Simulation summary

[HSE06-D3(BJ)//r²SCAN+rVV10 with a ωB97M-V cluster correction] β-phase Si₃N₄ (0001) surface functionalized with fluorine at 6.0 atoms/nm² and NH at 6.0 groups/nm², etch step (*N)SiF3 + CH3F(g) → *N(CH3) + SiF4(g) (CH3F breaking the last Si-N back bond; once the site has reacted with 2 HF), lateral cell size: 1.50 nm² (remark: not checked against measurements): E_ads of the reactant (negative if bound) = -0.36 eV, reaction energy from separated reactants to separated products = -0.71 eV, energy change on forming the adsorbed products from the separated reactants = -1.03 eV, E_des of the gaseous product = 0.32 eV
[HSE06-D3(BJ)//r²SCAN+rVV10] a-SiO₂ at a surface coverage of 4.1 OH/nm², reaction (O)2Zr(NMe2)2* + H2O → (O)2Zr(NMe2)(OH)* + HNMe2 (co-reactant's ligand exchange; following O-H* + Zr(NMe2)4 → O-Zr(NMe2)3* + HNMe2 and then O-H* + O-Zr(NMe2)3* → (O)2Zr(NMe2)2* + HNMe2; the grafted Zr is bonded to two O and one OH of the surface), computational cell spanning 1.45 nm^2 (remark: not checked against measurements; includes a rearrangement of the surface; one patch of a glass that a learned potential made): E_ads before reaction (negative = bound) = -0.76 eV
[r²SCAN+rVV10] (2×1) reconstruction of clean Si(001), reaction In(CH3)3(g) → In(CH3)2* + CH3* (dissociative adsorption; the two halves go to the two atoms of one dimer) at whichever two nearby dimer atoms give the lowest path (bare Si and bare Si), computational cell spanning 2.36 nm^2 (remark: not checked against measurements): E_ads before reaction (negative = bound) = -0.95 eV